First-principles data

Formula & Symmetry & System & Method & Calculated energy band gap [eV] \\
\hline
DyAuPb & F-43m & - & HSE06 & 0.00 \\
Hf2PtNiSi4 & Pm & +0.75% biaxial strain in the (001) plane & AM05 & 0.00 \\